When the (100) facet of Cs2ReFBr5 in I4mm, #107 (slab thickness = 11.2 Å) is calculated with HISS (remark: not the ground state), the electron affinity is 3.80 eV.
We ran TASK on Ga8Al3 in C2/m, #12 and found that its density of states within about 0.4 eV of the Fermi level is 0.346 states/eV per atom.
We ran BLYP on the (110) facet of La8PtAu2 in C2/m, #12 (slab thickness = 15.0 Å) (remark: doubtful: it includes the strain energy of another functional's geometry) and found that its surface energy is 0.67 J/m2.
We ran DFT-PBEsol on the (100) facet of SrRuPF in P4/nmm, #129 (slab thickness = 10.0 Å) and found that its density of states within about 0.2 eV of the Fermi level is 0.293 states/eV per atom.
We ran DFT (r2SCAN) on the (11-20) facet of VNiGa in P-6m2, #187 (slab thickness = 8.1 Å) and found that its computed band gap is 0.00 eV.
We ran DFT (LDA) on Ti3Mn4Cr in Im-3m (remark: doubtful: it includes the strain energy of another functional's geometry) and found that its energy of mixing from Ti3Cr5 and Ti3Mn5 in the Im-3m structure is -77.08 meV/atom.
When Mg4Ge2SnSiN8 in C2, #5 is calculated with MACE-MPA-0 (machine-learned potential), the shear modulus (Hill average) is 68.52 GPa, the Young's modulus (Hill average) is 176.4 GPa, the highest zone-centre vibration of the computed cell is 715.8 cm⁻¹, the energy of mixing from Mg2GeSiN4 and Mg2GeSnN4 in the I-4 structure is 26.40 meV/atom, the Poisson's ratio (Hill average) is 0.287 and the longitudinal speed of sound in a polycrystal is 7.397 km/s.
We ran DFT (r2SCAN) on Zr2TiGe2 in P4/mbm and found that its lattice constant a is 6.967 Å, its lattice constant c is 3.803 Å, its density is 6.759 g/cm³, its mean distance to the nearest neighbour is 2.672 Å and its shortest distance between two atoms is 2.602 Å.
We ran DFT (r2SCAN) on iron substituting for vanadium (Fe_V) in HfTi3VN5 in R3m, #160 (sublattice concentration 1/4) (remark: doubtful: two programs disagree under PBEsol) and found that its density of states within about 0.4 eV of the Fermi level is 0.421 states/eV per atom, its net spin moment of the cell is 8.185 μB and its largest spin moment on one atom is 3.413 μB.
We ran r2SCAN+D3(BJ) on Ga6S6Te2Se in C2/m, #12 and found that its density of states within about 0.4 eV of the Fermi level is 0.224 states/eV per atom.
When neutral platinum on the silver site (Pt_Ag) in PtPd2Ag3 in P-3m1, #164 (supercell of 36 atoms) is calculated with DFT (r2SCAN), the density of states within about 0.4 eV of the Fermi level is 0.673 states/eV per atom.
We ran RPA@r2SCAN on GaB2N3 in Amm2, #38 and found that its formation energy is -0.84 eV/atom.
When Cs2Rb2Ag3AuS2Se2 in P1, #1 is calculated with PET-MAD-S 1.6 (machine-learned potential), the formation energy is -0.82 eV/atom.
We ran AM05 on PbSnTe2 in Pmma, #51 and found that its density of states within about 0.4 eV of the Fermi level is 0.168 states/eV per atom.
We ran DFT-PBEsol on the (11-20) surface of Y2SnC in P63/mmc (3.6 Å film) (remark: doubtful) and found that its work function is 2.61 eV.
When bismuth substituting for silicon (Bi_Si) (site 1 of 2) in Ge3Si2 in I-4m2, #119 (sublattice concentration 1/20) is calculated with DFT (r2SCAN), the lattice constant a is 3.960 Å, the lattice constant c is 27.99 Å, the mean distance from the doped site to its 4 nearest neighbours is 2.701 Å and the change in volume per atom is 1.567 %.